RPBE//rev-vdW-DF2 gives CH3 adsorbed on the Rh(211) surface with 1.7 preadsorbed Cp ligands per nm² (1.78 nm² cell) (remark: the same calculation in rev-vdW-DF2 missed its lab check on clean surfaces; the search may have missed a lower arrangement of the layer) an adsorption energy E_ads (negative = bound) of -1.81 eV.
vdW-DF2 gives SiH2(NHtBu)2 adsorbed on bare Ti(0001) (coverage 0.64 per nm², intact) (remark: the same calculation in r2SCAN+rVV10 missed its lab check; at best metastable, as a reacted form is lower in r2SCAN+rVV10) an adsorption energy (negative if bound) of -1.89 eV.
RPBE//rev-vdW-DF2 predicts that Ru(CO)4 on CO-precovered Ru(0001) (3.9 CO/nm²) (1.02 nm² cell) (remark: the same calculation in rev-vdW-DF2 missed its lab check on clean surfaces; a ligand is bound by another atom than usual; an adsorbed state may be short-lived) has an adsorption energy E_ads (negative = bound) of -1.61 eV.
optB88-vdW//rev-vdW-DF2 gives Al(CH3CH(CH2)CH3)3 adsorbed on Al-terminated RuAl(100) precovered with 1.9 Me-amd per nm² (1.61 nm² cell, Me-amd: N,N'-dimethylacetamidinate) (remark: the same calculation in rev-vdW-DF2 missed its lab check on clean surfaces) an adsorption energy E_ads (negative = bound) of -1.63 eV and a ΔE_ads relative to the clean surface (positive = weaker adsorption) of 0.14 eV.
RPBE//rev-vdW-DF2 gives Mo(PhEt)2 adsorbed on Mo(321) precovered with 7.8 O per nm² (1.67 nm² cell, PhEt: ethylbenzene) (remark: the same calculation in rev-vdW-DF2 missed its lab check on clean surfaces; a pose with a barely broken bond is lower; an adsorbate's ring lies on the surface, and has nearly left its metal; an adsorbed state may be short-lived) an adsorption energy E_ads (negative = bound) of 0.68 eV.
rev-vdW-DF2//r2SCAN+rVV10 gives C2H4 on fluorinated m-ZrO2(-111), surface F density 18.0 × 10¹⁴ cm⁻² (coverage 0.75 per nm², intact) (remark: not checked against measurements; the surface is metastable, as it has a lower form) an adsorption energy (negative if bound) of -0.34 eV.
r2SCAN+rVV10 gives B2H6 adsorbed on fluorinated rutile TiO2(110) with 5.2 terminal and 5.2 bridging F per nm² (coverage 0.87 per nm², intact) (remark: not checked against measurements; depends on the slab's thickness; the surface is metastable, as it has a lower form; at best metastable, as a reacted form is lower in r2SCAN+rVV10) an adsorption energy (negative if bound) of -0.21 eV.
RPBE//rev-vdW-DF2 gives CH3NH2 surface species on a NiAl(100) slab with aluminum termination (remark: the same calculation in rev-vdW-DF2 missed its lab check) an adsorption energy E_ads (negative = bound) of -0.94 eV and a ΔE_form with CH4, NH3 and H2 gases as the energy reference of 0.23 eV.
rev-vdW-DF2 predicts that Al(CH3CH(CH2)CH3)2(Me-amd) adsorbed on Al/Cu-terminated η2-CuAl(001) (axes b < c < a) (Me-amd: N,N'-dimethylacetamidinate) (remark: this method missed its lab check; some starts fell apart, so it may be short-lived) has an adsorption energy E_ads (negative = bound) of -2.01 eV and a formation energy w.r.t. Al(s) + CH4(g) + NH3(g) + H2(g) of 6.43 eV.
optB88-vdW//rev-vdW-DF2 gives SiH2I2 adsorbed on Si-terminated MnP-type RhSi(011) (axes b < a < c) precovered with 8.8 Cl per nm² (1.58 nm² cell) (remark: the same calculation in rev-vdW-DF2 missed its lab check on clean surfaces) an adsorption energy E_ads (negative = bound) of -0.53 eV.
optB88-vdW//rev-vdW-DF2 gives CoCp(CO)2 adsorbed on Si-terminated CoSi2(111) precovered with 2.0 (Cp) per nm² (1.49 nm² cell) (remark: the same calculation in rev-vdW-DF2 missed its lab check on clean surfaces; the search may have missed a lower arrangement of the layer) an adsorption energy E_ads (negative = bound) of -1.36 eV and a ΔE_ads relative to the clean surface (positive = weaker adsorption) of -0.03 eV.
rev-vdW-DF2//r2SCAN+rVV10 predicts that NO on the clean bixbyite In2O3(111) surface (coverage 0.56 per nm², intact) (remark: not checked against measurements; a self-trapped state could be lower; the gap nearly closes, so it's sensitive to the cell and method) has an adsorption energy (negative if bound) of -1.05 eV.
ωB97M-V//r2SCAN+rVV10 predicts that CO2 adsorbed on Si(100)-(2×1) with one NH2 and one H per dimer, all NH2 on the same side of the row (coverage 0.85 per nm², intact) (remark: not checked against measurements; at best metastable, as a reacted form is lower in r2SCAN+rVV10) has an adsorption energy (negative if bound) of -0.26 eV.
rev-vdW-DF2 predicts that SiH4(ads) on Si-terminated t-WSi2(112) (F precoverage = 16.9 nm⁻²) (1.24 nm² cell) (remark: this method missed its lab check on clean surfaces; the surface itself rearranges; the layer has a lower arrangement that the search missed; may include a further rebuilding of the surface) has an adsorption energy E_ads (negative = bound) of -0.22 eV and a ΔE_ads relative to the clean surface (positive = weaker adsorption) of 0.02 eV.
ωB97M-V//r2SCAN+rVV10 gives trimethylindium adsorbed on clean InAs(110) (coverage 0.64 per nm², intact) (remark: the same calculation in r2SCAN+rVV10 missed its lab check; partly dissociated, with a bond stretched by over 18%; at best metastable, as a reacted form is lower in r2SCAN+rVV10) an adsorption energy (negative if bound) of -1.29 eV.
RPBE-D3//r2SCAN+rVV10 gives ZrCl4 adsorbed on bare rutile GeO2(110) (coverage 0.93 per nm², intact) (remark: not checked against measurements; depends on the slab's thickness) an adsorption energy (negative if bound) of -1.64 eV.